## interstitial H at the (100) twin boundary in monoclinic HfO2, most stable site, charge +1, one solute atom per 1.10 nm²
r²SCAN results
remark: no finite-size charge correction
nearest O neighbour distance from the H solute: 0.98 Å
Bader charge of the H solute: 0.59 e
site volume of the H solute from Voronoi tessellation: 8.6 Å³

## Al2Sc in Fd-3m
r²SCAN results
remark: not checked against measurements
ballistic conductance per cross-sectional area of the bulk crystal for [1-10] transport at 300 K: 0.544 ×10¹⁵ S/m²

## BAs (boron arsenide) in #216, under a constant hydrostatic pressure of 8 GPa, in tension along [111], other stresses relaxed, stress and strain counted from the hydrostatic state
GGA-PBEsol results
true axial stress σt under 1% tensile strain: 3.70 GPa
true axial stress σt under 2.5% tensile strain: 8.96 GPa
true axial stress σt under 5% tensile strain: 17.0 GPa
true axial stress σt under 7.5% tensile strain: 24.0 GPa
true axial stress σt under 10% tensile strain: 29.9 GPa
true axial stress σt under 12.5% tensile strain: 34.4 GPa

## short-circuited metal-insulator-metal stack (metal: Pt(111), insulator: wurtzite Al0.67Sc0.33N(0001)), 8 cation planes thick, ordered alloy with zigzag chains of the rarer cation, fcc Pt strained to fit the film, abrupt single-domain model, with Hf in place of all the outermost cations at its top interface, polarized toward the top interface, planes counted from the interface that the polarization points away from
r²SCAN+rVV10 results
remark: not checked against measurements
mean QTAIM charge of the cations in cation plane 7: 2.24 e
mean QTAIM charge of the cations in cation plane 8: 2.09 e

## hydroxylated (-111) face of monoclinic-phase ZrO2 bearing 4.5 bridging OH groups per square nanometer, Se atom (in HSe; bonded to H, and to Zr of the surface; accepting 2 H bonds from O) of reacted H2Se (split into HSe (on Zr) and H (on O)), coverage 0.75 per nm²
r²SCAN ΔSCF on r²SCAN+rVV10 geometries results
remark: its lab check passed, but had no case like this; its calibration, in a metal, may not carry over; other products may be lower
binding energy Eb of the selenium 3d5/2 level with respect to the vacuum level of the surface without adsorbates (calibrated to one measured line): 58.84 eV

## wurtzite ZnO in P63mc, Nb on Zn's site, in its lowest form at each charge
r²SCAN results
remark: not checked against measurements
relaxation volume in charge state +3 with the Fermi level at the valence band maximum: 19.7 Å³
relaxation volume ΔV_rel of the +3 charge state, Fermi energy at the conduction band edge: 24.6 Å³
dE_f/dε_∥ ((001) biaxial strain, tension positive, charge state +3, EF = E_VBM): -273 meV/%
formation energy change per unit tensile strain under [100] uniaxial stress, q = +3, EF at the valence band maximum: -72 meV/%

## wurtzite AlN in P63mc, Ca on Al's site next to Ca on Al's site, charge -1, spin 1/2, about Cs symmetry
PBEsol on HSE06 geometries results
total net spin on aluminum atoms: 0.01 electrons
total net spin on calcium atoms: 0.05 electrons
total net spin on nitrogen atoms: 0.94 electrons

## MoOCl3* + Al* → MoOCl2* + AlCl* over Mo(110) at an Al precoverage of 14.3 per nm², 1.12 nm² cell
harmonic transition-state theory on RPBE//rev-vdW-DF2 results
remark: it may split as it lands; may be too fast, as any rise to the separated fragments isn't counted
log10(kf/s⁻¹) at 200 °C, per site at unit coverages: 4.8
log10(kf/s⁻¹) at 300 °C, per site at unit coverages: 6.3
log10(kf/s⁻¹) at 400 °C, per site at unit coverages: 7.4

## HfZrO4 in Pc, W on Hf's site next to interstitial H, polar orthorhombic phase, Hf and Zr in alternate (001) planes, charge +1, spin 1, about C1 symmetry, nucleus: O with 1 W at 2.07 Å, 2 Zr at 2.14 to 2.26 Å and 1 Hf at 2.24 Å, 2.07 Å from the atom with the most spin
DD-PBE0 on HSE06 geometries results
¹⁷O isotropic hyperfine coupling constant: 0.21 MHz
¹⁷O anisotropic hfi parameter (A∥ − a)/2: 2.79 MHz
¹⁷O quadrupolar coupling constant CQ: -2.49 MHz
Voronoi atomic spin population ρ: 0.066 electrons

## alpha-aluminium oxide, C_O-C_O, charge +1, spin 1/2, about C1 symmetry, nucleus: Al with 5 O at 1.86 to 1.98 Å and 1 C at 2.04 Å, 2.04 Å from the atom with the most spin
HSE results
remark: the isotropic part lacks core polarization
principal ²⁷Al hyperfine coupling of smallest magnitude: 63.0 MHz
²⁷Al principal hyperfine constant Aii (middle in magnitude): 63.4 MHz
aluminum-27 A-tensor principal value with the largest magnitude: 79.9 MHz

## α-cristobalite SiO2(101) with 4.9 single silanols per nm², O atom (in C3H9O2Si; bonded to C and Si; accepting an H bond from O; one of 2 alike) of the adsorbed product of the step O-H* + SiMe(OMe)3 → O-SiMe(OMe)2* + MeOH, coverage 0.61 per nm²
PBEsol ΔSCF on r²SCAN+rVV10 geometries results
remark: not checked against measurements; the product may have lower forms
core-level O 1s binding-energy shift (relative to O bonded to C and Si in gaseous SiMe(OMe)3): 0.56 eV

## MoCl4(ads) → MoCl3(ads) + Cl(ads) on tetragonal MoSi2(112) (Si termination, Cl precoverage 8.1 nm⁻²), 1.24 nm² cell
r²SCAN+rVV10//rev-vdW-DF2 results
remark: the same calculation in rev-vdW-DF2 missed its lab check on clean surfaces' barriers; the layer has a lower arrangement that the search missed; the surface itself rearranges; may include a further rebuilding of the surface; no saddle, and the path may rise further
barrier along the proposed path, relative to the gas-phase reactant: 1.66 eV

## H at an interstitial site near the interface between HfO2/SiO2 and strained Si0.75Ge0.25(001) (in-plane lattice parameter of Si), 1.4 Å into the amorphous SiO2 from interface 4, the lower (001) face of Si0.75Ge0.25 against SiO2, bonded to 1 Si at charge +1, bonded to 1 Si at charge -1
r²SCAN results
remark: one site in one model; its rebonding leaves an atom further out short of a bond; the same calculation in HSE06 missed its lab check
effective correlation energy U (negative for negative-U behavior), charge state 0: 0.46 eV

## 1H-MoTe2 monolayer, free-standing, with one top-side Te point vacancy and one Cs atom
rev-vdW-DF2 on r²SCAN+rVV10 geometries results
remark: the same calculation in r2SCAN+rVV10 missed its lab check
adsorption energy at the most stable site, relative to the isolated atom (positive = bound): 2.42 eV
saddle-point energy for permeation relative to the free atom: 2.37 eV
most favorable site energy, adatom on the perfect sheet as reference: -1.02 eV
transition-state energy of through-layer migration, adatom on the pristine layer as reference: 3.76 eV

## reaction Hf(cyclo[CCHCHCHCH])(NH)Cl* → Hf(cyclo[CCHCHCHCH])(NH)* + Cl* on Hf/N-terminated HfN(100)
r²SCAN+rVV10//rev-vdW-DF2 results
remark: the same calculation in rev-vdW-DF2 missed its lab check
forward barrier Ea,fwd, referenced to the adsorbed reactant: 0.87 eV

## diamond cubic silicon, F_i-Zn_Si, in its lowest form at each charge
HSE results
minimum principal component of the elastic dipole tensor, charge state -1, Fermi level at the valence band maximum (positive for expansion): 6.3 eV
intermediate principal value of the elastic dipole tensor (positive = expansive) for charge state -1, Fermi level at the VBM: 6.9 eV
largest principal value of the elastic dipole tensor in charge state -1 with the Fermi level at the VBM (positive for lattice expansion): 15.7 eV

## amorphous indium gallium oxide with an atomic In:Ga ratio of 1:5, Ga atom (neighbours O at 1.94, 1.94, 1.97, 2.00 and 2.26 Å; H at 1.65 Å; nearest metal Ga at 2.89 Å; 1.65 Å from the defect) at interstitial H (charge -1; as H on metal; nearest metals Ga at 1.6 Å, Ga at 1.7 Å, Ga at 2.7 Å, Ga at 3.1 Å and Ga at 3.1 Å)
HSE06 on r²SCAN geometries results
remark: such values missed their lab check; a learned potential made the glass; usually not the lowest form at this charge; the sign means little, as η is near 1
C_Q(⁷¹Ga): 10.3 MHz
EFG tensor asymmetry: 0.90

## amorphous In-Ga-Zn oxide (In:Ga:Zn = 3:2:1), In atom (bonded to 5 O; 2.62 Å from the defect) at interstitial H (charge +1; as a hydroxyl; nearest metals Zn at 2.3 Å, In at 2.4 Å, In at 2.6 Å, In at 2.7 Å and In at 3.5 Å)
HSE06 on r²SCAN geometries results
remark: such values missed their lab check, which had only other elements; a learned potential made the glass
¹¹⁵In quadrupolar coupling constant C_Q: 204 MHz

## GaN(10-10) passivated with one NH2 group on every outermost Ga and one H atom on every outermost N, band of the bend of NH bonded to three Ga (2 modes per cell) at the reacting site after the step N-H* + HfCl4 → N-HfCl3* + HCl, 1.0 nm² cell
r²SCAN+rVV10 results
remark: not checked against measurements; the product may have lower forms
infrared intensity per cell for polarization perpendicular to the surface: 6.6 km/mol

## anatase TiO2(001) hydroxylated to 4.7 terminal OH groups/nm², C atom (bonded to O and 2 C; one of 2 alike) of intact adsorbed acetylacetone (enol), coverage 0.78 per nm²
HSE06 ΔSCF on r²SCAN+rVV10 geometries results
remark: not checked against measurements; the real surface's full reconstruction is left out; less sure, as electrons probably drifted into a level that the hole pulls down
C 1s binding energy shift referenced to the C bonded to O and 2 C in gas-phase Hacac, C-O bond length 1.25 Å, C-C bond lengths 1.43 to 1.50 Å: 0.26 eV

## the product complex of the gas-phase ligand exchange InF3 + Al(N(CH3)2)3 → In(N(CH3)2)F2 + Al(N(CH3)2)2F, singlet
PW6B95-D3(BJ)//ωB97X-D3(BJ) results
remark: not checked against measurements
enthalpy at 298 K with respect to the infinitely separated reactants: -321.0 kJ mol⁻¹

## amorphous indium zinc oxide with an atomic In:Zn ratio of 1:5, Zn atom (bonded to 4 O; 3.04 Å from the defect) at interstitial H (charge -1; as H on metal; nearest metals In at 1.8 Å, Zn at 1.8 Å, Zn at 2.8 Å, Zn at 2.9 Å and Zn at 3.0 Å)
HSE06 on r²SCAN geometries results
remark: such values missed their lab check; a learned potential made the glass; usually not the lowest form at this charge
zinc-67 quadrupolar coupling C_Q: -27.1 MHz

## cubic strontium titanium oxide, point defect Au_Sr
r²SCAN results
remark: the spin is unsure
unpaired-spin count for q = +3: 0.0
unpaired-spin count for q = +2: 1
unpaired-spin count for q = +1: 0.0
unpaired-spin count for q = -1: 0.0
Au site-projected magnetic moment inside the PAW augmentation sphere, defect charge +2: 0.30 Bohr magnetons

## amorphous indium gallium oxide with an atomic In:Ga ratio of 2:1, Ga atom (bonded to 5 O; 3.52 Å from the defect) at an O vacancy (charge 0; the missing O was bonded to 2 In and 2 Ga; nearest metals Ga at 1.6 Å, In at 2.1 Å, Ga at 2.2 Å, In at 2.4 Å and Ga at 3.4 Å)
r²SCAN results
remark: such values missed their lab check; a learned potential made the glass; the structure isn't a minimum in HSE06
C_Q(⁷¹Ga): -15.2 MHz
EFG tensor asymmetry: 0.26

## self-standing graphene sheet, one impact of a neutral 5 eV Cl atom, incident along the normal, on a line that passes 1.10 Å from C at the top and 1.11 Å from C at the top, slab at 0 K, at the moment of the greatest force on the projectile
r²SCAN molecular dynamics results
remark: one trajectory, not a mean
F_projectile: 10.0 eV/Å
nearest-neighbour projectile–C separation dNN: 2.02 Å
height of the topmost host atom minus that of the projectile: -1.57 Å
projectile kinetic energy: 0.76 eV

## a shorted capacitor of wurtzite Al0.67Sc0.33N (0001) between Mo(110) electrodes, 8 cation planes thick, ordered alloy with zigzag chains of the rarer cation, bcc Mo strained to fit the film, abrupt single-domain model, with 1/3 N removed and 1/3 O added for each outermost cation at its top interface, polarized away from the top interface
r²SCAN+rVV10 results
remark: not checked against measurements; includes any change in the interface's reconstruction
ΔE relative to the stoichiometric interface, N2 and O2 references at 0 K, uncorrected: -2.63 eV per N replaced

## O-substituted AlP (F-43m, P-site dopant fraction 6.25%, dopant concentration 1.5×10²¹ cm⁻³), periodic array of neutral dopants, at the undoped r2SCAN lattice, site symmetry 3m, no spin-orbit coupling
TASK on r²SCAN geometries results
remark: not checked against measurements
doping-induced valence band edge shift (aligned at the host cores): -0.042 eV
fraction of spectral weight preserved at the valence band edge: 83 %
VBM weight on O: 0.9 %
VB edge exchange splitting (minority spin minus majority spin): 0.022 eV
ΔEC on doping (host-core aligned): 0.060 eV
fraction of spectral weight preserved at the conduction band edge: 84 %

## interstitial C near the interface of amorphous HfO2 on amorphous InGaZn4O7, 1.1 Å into the amorphous InGaZn4O7 from interface 2, bonded to 3 O at charge +4, bonded to 1 In + 2 O at charge 0
HSE results
remark: one site in one model; a metastable level; the glass itself may hold the carrier; its depth differs with its charge; this method missed its lab check; includes rebonding
vertical trap level ET − EV(a-InGaZn4O7) for charge +2 → +3: 0.20 eV
reorganisation energy released in charge state +3 after vertical charge transition from +2: 1.88 eV
mass-weighted structural difference between the equilibrium geometries in charge states +3 and +2: 11.3 amu^½ Å

## beta-silicon nitride, Ge_Si-Ge_Si, charge -1, spin 1/2, about C1 symmetry, nucleus: Si with 4 N at 1.73 to 1.74 Å, 4.51 Å from the atom with the most spin
r²SCAN on HSE06 geometries results
remark: this charge is never the stable one; the isotropic part lacks core polarization
Fermi-contact hyperfine coupling a for silicon-29: -20.8 MHz
anisotropic HF interaction constant b for ²⁹Si (defined by A∥ = a + 2b): -0.96 MHz

## •Si≡Si3 defect near the Al2O3/Si(001) interface, 0.9 Å into the Si from interface 1, the upper (001) face of Si against Al2O3, total charge 0, reaction: Si-H → bare Si + H on a nearby anion
HISS results
remark: one path at one site in one model; the atom ends bonded to another, not bare; the same calculation in HSE06 missed its lab check
Ea,rev: 0.78 eV
energy change of the reaction (products minus reactants): 0.07 eV

## wurtzite GaN co-doped with Zn (12.5% of cation sites) and Sn (12.5% of cation sites), stress-free, one quasi-random Ga36Zn6Sn6N48 cell, uniform polarization reversal through the layered hexagonal structure
r²SCAN results
remark: the same calculation in r2SCAN+rVV10 missed its lab check; real films switch at far lower fields
theoretical intrinsic coercivity from the steepest slope of the polarization-reversal path, forward: 31.8 MV/cm
Ec,int from the path's maximum slope, backward direction: 31.6 MV/cm

## Hf single atom + V_Te(top) + V_Te(bottom), same column, in free-standing 1H-MoTe2 monolayer, where it lands, in a periodic sheet of 61 atoms
r²SCAN+rVV10 results
ε_HOMO relative to E_vac on the atom's side: -4.69 eV
lowest unoccupied level relative to vacuum on the atom side: -3.83 eV